Calculated properties

When the (10-10) surface of CrNi5 [P-62m] (14.7 Å film) is calculated with DFT (LDA), the density of states N(E) averaged over approximately EF ± 0.2 eV is 1.514 states/eV per atom, the electron spin polarization in an energy window around EF is 5.76 % and the largest local magnetic moment (spin contribution) is 0.777 μ_B. We ran DFT (r2SCAN) on a (110) film of MgPdAuZn (about 13 Å thick, with Ag for the outermost Au) and found that its density of states N(E) averaged over approximately EF ± 0.2 eV is 0.371 states/eV per atom.